Simulation summary

When C14H15FO3S [P-1] is calculated with r²SCAN + spin-orbit coupling, the r²SCAN bandgap including SOC is 3.64 eV.

We ran r²SCAN + spin-orbit coupling on AlSe [P-6m2] and found that its r²SCAN bandgap including SOC is 1.54 eV.